First-principles data

Task: estimate the Boltzmann equation in r2SCAN result for Cs2Hg2ZnSnSb4 (P3m1, #156) (remark: without scattering by electrons; metallic, and in good metals electrons carry most of the heat; the lattice part leaves out scattering by electrons, so may be too high).
Answer: ratio of κL in the most conductive direction to that in the least conductive at 300 K (Boltzmann transport, r²SCAN) 3.98, smallest principal value of the lattice thermal conductivity tensor at 300 K from the Boltzmann transport equation with r²SCAN 0.24 W m-1 K-1 and average lattice thermal conductivity at 300 K (r2SCAN) 0.73 W m-1 K-1

Q: What does Boltzmann equation in r2SCAN give for LiLu2AgMg8S12 (P1, #1)?
A: The ratio of κL in the most conductive direction to that in the least conductive at 300 K (Boltzmann transport, r²SCAN) is 1.11, the smallest principal value of the lattice thermal conductivity tensor at 300 K from the Boltzmann transport equation with r²SCAN is 1.31 W m-1 K-1, the r2SCAN average phonon linewidth-to-frequency ratio at 300 K is 3.8 % and the average lattice thermal conductivity at 300 K (r2SCAN) is 1.38 W m-1 K-1.

Task: estimate the Boltzmann equation in r2SCAN result for ThIrSb (P63mc) (remark: without scattering by electrons; metallic, and in good metals electrons carry most of the heat; the lattice part leaves out scattering by electrons, so may be too high).
Answer: ratio of κL in the most conductive direction to that in the least conductive at 300 K (Boltzmann transport, r²SCAN) 1.35, smallest principal value of the lattice thermal conductivity tensor at 300 K from the Boltzmann transport equation with r²SCAN 1.21 W m-1 K-1 and average κL at 300 K (BTE, r2SCAN) 1.35 W m-1 K-1

Q: What does Boltzmann equation in r2SCAN+rVV10 give for VS (Cmcm) (remark: without scattering by spins)?
A: The ratio of κL in the most conductive direction to that in the least conductive at 300 K (Boltzmann transport, r²SCAN) is 1.45, the smallest principal value of the lattice thermal conductivity tensor at 300 K from the Boltzmann transport equation with r²SCAN is 9.74 W m-1 K-1 and the direction-averaged lattice thermal conductivity κL at 300 K from dispersion-corrected r2SCAN is 12.2 W m-1 K-1.

Task: estimate the Boltzmann equation in r2SCAN+rVV10 result for Rb2CuPd2S4 (Fmmm, #69) (remark: without scattering by spins).
Answer: ratio of κL in the most conductive direction to that in the least conductive at 300 K (Boltzmann transport, r²SCAN) 4.30, smallest principal value of the lattice thermal conductivity tensor at 300 K from the Boltzmann transport equation with r²SCAN 0.49 W m-1 K-1 and average κL at 300 K (BTE, r2SCAN) 1.31 W m-1 K-1

Q: What does Boltzmann equation in r2SCAN+rVV10 give for LiY3MgAs4 (R3m, #160) (remark: without scattering by electrons; metallic, and in good metals electrons carry most of the heat; the lattice part leaves out scattering by electrons, so may be too high)?
A: The ratio of κL in the most conductive direction to that in the least conductive at 300 K (Boltzmann transport, r²SCAN) is 1.70, the smallest principal value of the lattice thermal conductivity tensor at 300 K from the Boltzmann transport equation with r²SCAN is 7.58 W m-1 K-1 and the direction-averaged lattice thermal conductivity κL at 300 K from dispersion-corrected r2SCAN is 11.1 W m-1 K-1.

Q: What does Boltzmann equation in r2SCAN+rVV10 give for In7GaP8 (F-43m, #216)?
A: The ratio of κL in the most conductive direction to that in the least conductive at 300 K (Boltzmann transport, r²SCAN) is 1.00, the smallest principal value of the lattice thermal conductivity tensor at 300 K from the Boltzmann transport equation with r²SCAN is 42.55 W m-1 K-1, the average phonon broadening relative to mode frequency at 300 K from the BTE with the r2SCAN functional is 0.28 % and the average κL at 300 K (BTE, r2SCAN) is 42.55 W m-1 K-1.

Q: What does Boltzmann equation in r2SCAN+rVV10 give for In4TeSe2 (Pnnm, #58) (remark: without scattering by electrons)?
A: The ratio of κL in the most conductive direction to that in the least conductive at 300 K (Boltzmann transport, r²SCAN) is 2.44, the smallest principal value of the lattice thermal conductivity tensor at 300 K from the Boltzmann transport equation with r²SCAN is 0.44 W m-1 K-1 and the average κL at 300 K (BTE, r2SCAN) is 0.70 W m-1 K-1.